Calculated properties

## Ca2Au2Mg3ZnGa2 (C2)
DFT (PBEsol) results
remark: doubtful: the cell and its end members may not have kept one structure
formation energy referenced to the I4mm phases of CaAuZn2Ga and CaAuMg2Ga: -18.66 meV/atom